La<sub>2</sub>O<sub>3</sub> (0001) (hexagonal, hydroxylated, 10.0 OH/nm²), reaction OH* + tBuOH → OtBu* + H2O (surface group's replacement), 1.20 nm² cell by r2SCAN+rVV10 (remark: not checked against measurements; no saddle was found; the barrier may be largely the molecule's release from another site; the product isn't quite the equation's) -> activation barrier from the adsorbed state 1.19 eV
HN(CH<sub>3</sub>)<sub>2</sub> adsorbed on Al/Cu-terminated θ-CuAl<sub>2</sub>(101) by detailed balance with unit sticking on rev-vdW-DF2 (remark: this method missed its lab check on binding energies) -> log10 of the desorption rate constant in s⁻¹ at 200 °C 5.5, log10 of the desorption rate constant in s⁻¹ at 300 °C 7.3, log10 of the desorption rate constant in s⁻¹ at 400 °C 8.6
O vacancy with added 2 H near the interface of amorphous HfO<sub>2</sub> on amorphous SiO<sub>2</sub> (model 2), 0.3 Å into the amorphous HfO2 from interface 1 by HSE (remark: one site in one model; a metastable level; the passivant doesn't stay bonded at the defect; includes a wider rearrangement of the stack; an unsure charge correction; its depth differs with its charge; this method missed its lab check) -> thermodynamic charge-state transition energy (+3/+2) measured from the valence band top of amorphous HfO<sub>2</sub> 1.12 eV
Mg impurity in the Σ = 7 (0001) twist grain boundary of hcp ruthenium, substituting for Ru, 2.26 solute atoms per nm² by r2SCAN + Landauer transport (remark: this method missed its lab check on pure metals' clean boundaries; may not be converged) -> change in specific resistance relative to the clean grain boundary 0.203 fΩ m², specific resistance 0.830 fΩ m², average probability of electron reflection 58.3 %, ballistic Landauer conductance per unit area 0.7028 ×10¹⁵ S/m²
NH<sub>2</sub>-terminated α-cristobalite SiO<sub>2</sub>(101) at 4.9 NH<sub>2</sub> nm⁻², etch step (*O)3SiF + HF(g) + HF(g) → (*O)2SiF2 + *OH + HF(g) (HF breaking the Si-O back bond, with a second HF as the proton's relay), 1.63 nm² cell by HSE06-D3(BJ)//r2SCAN+rVV10 with a ωB97M-V cluster correction (remark: not checked against measurements; the surface is metastable, as it has a lower form) -> total adsorption energy of the two co-adsorbed reactants (negative for exothermic adsorption) -1.12 eV, energy of the separated products relative to the separated reactants 0.27 eV, E(adsorbed products) − E(separated reactants) -0.27 eV
clean Ge(100)-p(2×2) surface with asymmetric dimers, surface Ge atom (bonded to 3 Ge, and to Si of the adsorbate; 0.4 Å below the adsorbate-free surface's top heavy atom) beside the adsorbed product of the step SiH3(NiPr2) → SiH3* + NiPr2*, coverage 0.78 per nm² by r2SCAN+rVV10 (remark: the product may have lower forms) -> Ge-Ge bond length (min) 2.46 Å, maximum Ge–Ge bond length 2.51 Å, surface–adsorbate Ge–Si bond length 2.38 Å
breaking of the Hf-O bond in a cluster model of HfO<sub>2</sub>, Hf(OH)F<sub>2</sub>-OHf(OH)<sub>3</sub>, on reaction with HCl in the aqueous phase, 3 further explicit waters, etchant at 1 mol/L, its parts already together, a path on which the metal first binds the new group by ωB97M-V/SMD//B3LYP-D4 (remark: this method missed its lab check; includes the metal's uptake of water; the metal may hold too few waters; forms with a further bridge, which can be much lower, were left out) -> relative electronic energy of the pre-reactive complex (separated reactants set to zero) -201.0 kJ mol⁻¹, electronic energy of TS1 (Hf–Cl bond formation) relative to the isolated reactants -178.9 kJ mol⁻¹, electronic energy of the intermediate (bond intact, new non-water ligand on the metal) relative to separated reactants -226.7 kJ mol⁻¹, second-step (Hf–O bond scission) transition-state electronic energy relative to the reactants at infinite separation -157.1 kJ mol⁻¹, product complex (PC) electronic energy relative to infinitely separated reactants -178.3 kJ mol⁻¹
adsorbate-free m-HfO<sub>2</sub>(-111), ligand transfer O* + CH3COCl → O-CO(CH3)* + Cl*, which hands Cl to a top Hf atom (originally bonded to 6 O), 1.31 nm² cell by r2SCAN+rVV10 (remark: not checked against measurements) -> binding energy of the reactant on the surface before reaction (negative if bound) -1.17 eV, ΔE<sub>rxn</sub> (separated reactants → product) -2.99 eV